Simulation summary

ZrMoN (space group P4/nmm), (101) surface, 11.8 Å film | HSE06 hybrid DFT (remark: doubtful: it includes the strain energy of another functional's geometry) | surface energy 3.44 J/m2
YCo2BGe (100) (space group #107), t_film = 3.7 Å | HSE12 (remark: doubtful: it includes the strain energy of another functional's geometry) | surface energy 2.32 J/m2
InAlAsSb (100) (space group #59), t_film = 17.5 Å | HISS (remark: doubtful: it includes the strain energy of another functional's geometry) | surface energy 0.29 J/m2
PtPd2Ge4 (10-11) (space group #166), t_film = 13.5 Å | DFT (PBEsol) | surface energy 0.90 J/m2
NiAs-type magnesium selenide (10-10), t_film = 10.0 Å | MS2 (remark: doubtful: it includes the strain energy of another functional's geometry) | surface energy 0.68 J/m2
IrRh4 (10-11) (space group #166), t_film = 4.6 Å | HSE06 hybrid DFT (remark: doubtful: it includes the strain energy of another functional's geometry) | surface energy 2.69 J/m2
Pt4Au (space group I4/m), (101) surface, 10.0 Å film | r²SCAN+SOC (remark: doubtful: it includes the strain energy of another functional's geometry) | surface energy 1.94 J/m2
YScAs (space group P4/nmm), (101) surface, 10.8 Å film | PET-OMAD-S (machine-learned potential) | surface energy 1.34 J/m2
Ti2CoGa (110) (space group #123), t_film = 5.9 Å | r²SCAN+rVV10 | surface energy 2.00 J/m2
Li2TlMnBr6 (100) (space group #2), t_film = 20.8 Å | DFT-LDA (remark: doubtful: it includes the strain energy of another functional's geometry) | surface energy 0.20 J/m2
CaTi2WO8 (100) (space group #12), t_film = 10.5 Å | DFT (PBEsol) | surface energy 0.55 J/m2
TaCo2Ni (100) (space group #119), t_film = 3.6 Å | EAM (force field) | surface energy 2.25 J/m2
CuSn4 (100) (space group #125), t_film = 6.3 Å | HSE06 hybrid DFT (remark: doubtful: it includes the strain energy of another functional's geometry) | surface energy 0.29 J/m2
Ta4Rh (110) (space group #87), t_film = 5.0 Å | DFT-LDA (remark: doubtful: it includes the strain energy of another functional's geometry) | surface energy 3.80 J/m2
Zr6N5O (010) (space group #12), t_film = 4.8 Å | BLYP (remark: doubtful: it includes the strain energy of another functional's geometry) | surface energy 2.56 J/m2
BaCu2Sb2Se6 (space group P-1), (010) surface, 20.4 Å film | DFT (PBEsol) | surface energy 0.10 J/m2